First-principles data

formula & case & method & remark & shift of the onset of the O K-edge absorption (relative to the same atom without the defect) [eV] & shift of the centroid of the O K-edge absorption (relative to the same atom without the defect) [eV] \\
\hline
amorphous GaZnO_x (Ga/Zn = 1/5) & O atom (neighbours Zn at 1.95 Å (which has 4 O), Zn at 1.97 Å (4 O), Zn at 1.99 Å (4 O), Zn at 2.01 Å (4 O); 2.16 Å from the defect) at an O vacancy (charge +2; the missing O was bonded to 4 Zn; nearest metals Zn at 2.1 Å, Zn at 2.4 Å, Zn at 2.5 Å, Zn at 2.5 Å and Zn at 3.0 Å) & r2SCAN with half a core hole & such values missed their lab check; a learned potential made the glass & 0.00 & -0.28 \\
amorphous In-Ga-Zn oxide (In:Ga:Zn = 2:3:1) & O atom (of a hydroxyl; neighbours Ga at 1.91 Å (which has 5 O), In at 2.16 Å (6 O); H at 0.979 Å; 0.98 Å from the defect) at interstitial H (charge +1; as a hydroxyl; nearest metals Ga at 2.4 Å, Ga at 2.7 Å, In at 2.7 Å, Zn at 2.8 Å and Ga at 2.9 Å) & LAK with a full core hole on r2SCAN geometries & such values missed their lab check; a learned potential made the glass & 2.19 & 0.88 \\
amorphous GaZnO_x (Ga/Zn = 1/2) & O atom (of a hydroxyl; neighbours Ga at 1.85 Å (which has 4 O), Zn at 2.00 Å (4 O), Zn at 2.32 Å (5 O); H at 1.002 Å; 1.0 Å from the defect) at interstitial H (charge +1; as a hydroxyl; nearest metals Zn at 2.2 Å, Ga at 2.5 Å, Zn at 2.5 Å, Zn at 2.9 Å and Ga at 3.0 Å) & LAK with a full core hole on r2SCAN geometries & such values missed their lab check; a learned potential made the glass & 1.85 & 0.96 \\
amorphous phase of In-Ga-Zn-O with 1:2:1 cation stoichiometry & O atom (of a hydroxyl; neighbours In at 2.17 Å (which has 5 O), In at 2.26 Å (6 O), Zn at 2.26 Å (5 O); H at 0.971 Å; 0.97 Å from the defect) at interstitial H (charge +1; as a hydroxyl; nearest metals In at 2.6 Å, Zn at 2.7 Å, In at 2.8 Å, Zn at 2.9 Å and In at 3.0 Å) & r2SCAN with half a core hole & such values missed their lab check; a learned potential made the glass & 2.48 & 1.28 \\
amorphous phase of In-Ga-Zn-O with 3:1:2 cation stoichiometry & O atom (neighbours Ga at 1.84 Å (which has 4 O), Zn at 1.95 Å (4 O), Ga at 1.96 Å (5 O); 2.96 Å from the defect) at an O vacancy (charge 0; the missing O was bonded to 1 In, 1 Ga and 2 Zn; nearest metals In at 1.4 Å, Zn at 1.8 Å, Zn at 2.6 Å, Ga at 3.0 Å and Ga at 3.6 Å) & r2SCAN with a full core hole & such values missed their lab check; a learned potential made the glass & -0.37 & 0.31 \\
amorphous phase of In-Ga-Zn-O with 5:1:6 cation stoichiometry & O atom (neighbours Zn at 1.97 Å (which has 4 O), In at 2.20 Å (3 O), In at 2.23 Å (6 O), In at 2.41 Å (6 O); 2.62 Å from the defect) at an O vacancy (charge 0; the missing O was bonded to 1 In and 2 Zn; nearest metals In at 1.3 Å, Zn at 1.7 Å, Zn at 2.7 Å, Zn at 2.8 Å and Zn at 3.2 Å) & LAK with a full core hole on r2SCAN geometries & such values missed their lab check; a learned potential made the glass; includes a lasting rearrangement of the glass & -0.03 & -0.22 \\
amorphous GaZnO_x (Ga/Zn = 1/1) & O atom (neighbours Ga at 1.87 Å (which has 4 O), Zn at 1.90 Å (3 O), Zn at 1.97 Å (4 O), Zn at 2.15 Å (4 O); 2.75 Å from the defect) at an O vacancy (charge +2; the missing O was bonded to 4 Zn; nearest metals Zn at 2.3 Å, Zn at 2.5 Å, Zn at 2.7 Å, Zn at 2.7 Å and Ga at 3.3 Å) & LAK with a full core hole on r2SCAN geometries & such values missed their lab check; a learned potential made the glass & 0.01 & 0.10 \\
amorphous phase of In-Ga-Zn-O with 2:1:2 cation stoichiometry & O atom (neighbours Zn at 2.05 Å (which has 4 O), In at 2.08 Å (4 O), In at 2.10 Å (6 O), In at 2.17 Å (5 O); 2.25 Å from the defect) at an O vacancy (charge +2; the missing O was bonded to 1 In and 3 Zn; nearest metals Zn at 1.9 Å, Zn at 2.4 Å, Zn at 2.4 Å, In at 2.6 Å and Zn at 3.1 Å) & r2SCAN with a full core hole & such values missed their lab check; a learned potential made the glass & 0.42 & -0.17 \\
amorphous phase of In-Ga-Zn-O with 1:4:1 cation stoichiometry & O atom (neighbours Zn at 1.93 Å (which has 5 O), Zn at 1.95 Å (4 O), Ga at 2.05 Å (5 O), In at 2.47 Å (4 O); 3.47 Å from the defect) at an O vacancy (charge 0; the missing O was bonded to 1 In, 1 Ga and 1 Zn; nearest metals Ga at 1.5 Å, In at 1.8 Å, Zn at 2.5 Å, Ga at 3.3 Å and Ga at 3.5 Å) & r2SCAN with half a core hole & such values missed their lab check; a learned potential made the glass & -0.43 & 0.01 \\